LDA gives TiTeSe₂ (Pm, #6) a density of states within about 0.4 eV of the Fermi energy of 0.283 states/eV per atom. PET-OMAD-S (machine-learned potential) predicts that BaCu2Te2 (Pnma) has a V/N of 25.0 Å3/atom. r²SCAN+rVV10 gives Zr substituting for Zn in ZnAl2O4 spinel (Fd-3m) (1 in 8) a substitutional energy of 2.15 eV. HSE06 gives a V_C (q = 0) center (site 4 of 4) in ZrSi₂C₃ (Pmm2, #25) (48-atom cell) a calculated widest band gap in the vicinity of the Fermi level of 0.622 eV and a calculated energy of the lowest unoccupied state relative to the highest occupied state of 0.000 eV. PBEsol predicts that the (001) facet of monazite-type SrSeO₄ (3.5 Å film) has an EA of 3.13 eV. PET-OMat-S (machine-learned potential) gives a neutral Ni-on-B antisite in HfNi2B2 (I4/mmm) (25-atom cell, from the pure elements) a ΔEf of 1.40 eV. PBEsol predicts that O substituting for F in SrPdF6 (R-3) (1 in 24) has a cell length a of 5.417 angstrom, a lattice parameter c of 14.94 angstrom, an average distance from the dopant atom to the nearest neighboring atom of 1.836 angstrom and a relative change in mean atomic volume of -0.790 %. WC gives the (101) facet of ordered Mg₀.₂Zn₀.₈Pt (P4/mmm, #123) (8.5 Å film) a workfunction of 4.13 eV. WC predicts that Sb substituting for Te in Pb6S5Te (P2/m) (1 in 4) (remark: doubtful: it includes the strain energy of another functional's geometry) has a substitutional energy of 1.21 eV. r²SCAN+D3(BJ) gives Ag₅Sn (Cmmm, #65) (remark: doubtful: it includes the strain energy of another functional's geometry) a formation enthalpy of 0.02 eV/atom. TASK gives Ti substituting for Bi in BiCrS3 (P-1) (1 in 6) a net spin magnetic moment per cell of 19 μB and a highest spin moment of any atom of 3.452 μB. PBEsol gives a Mo_W (q = 0) center (next to 8 W) in TaW₅Mo₂ (I4/mmm, #139) (32-atom cell, from the pure elements) a ΔEf of 0.01 eV.